Q: What does scalar-relativistic r2SCAN give for the B–Zr pair (neutral atoms, isolated) (lowest-energy electronic solution found, classical scattering integral over the repulsive part of the pair potential, Zr impact on B at rest, energy as E_lab) (remark: not checked against measurements)?
A: The S_n at 944 eV is 427 eV Å², the S_n at 2832 eV is 721 eV Å², the S_n at 9439 eV is 1080 eV Å² and the S_n at 28317 eV is 1350 eV Å².

Task: estimate the scalar-relativistic r2SCAN result for the Ti–Ga pair (neutral atoms, isolated) (lowest-energy electronic solution found, classical scattering integral over the repulsive part of the pair potential, Ti impact on Ga at rest, energy as E_lab) (remark: not checked against measurements).
Answer: S_n at 169 eV 293 eV Å², S_n at 506 eV 521 eV Å², S_n at 1687 eV 882 eV Å² and S_n at 5060 eV 1360 eV Å²

Task: estimate the scalar-relativistic r2SCAN result for the He–Sb pair (neutral atoms, isolated) (lowest-energy electronic solution found, classical scattering integral over the repulsive part of the pair potential, Sb impact on He at rest, energy as E_lab) (remark: not checked against measurements).
Answer: S_n at 3142 eV 352 eV Å², S_n at 9426 eV 523 eV Å², S_n at 31420 eV 704 eV Å² and S_n at 94261 eV 784 eV Å²

Task: estimate the scalar-relativistic r2SCAN result for the Pd–Lu pair (neutral atoms, isolated) (lowest-energy electronic solution found, classical scattering integral over the repulsive part of the pair potential, Lu impact on Pd at rest, energy as E_lab) (remark: not checked against measurements).
Answer: S_n at 264 eV 593 eV Å², S_n at 793 eV 1190 eV Å², S_n at 2644 eV 2370 eV Å² and S_n at 7932 eV 4040 eV Å²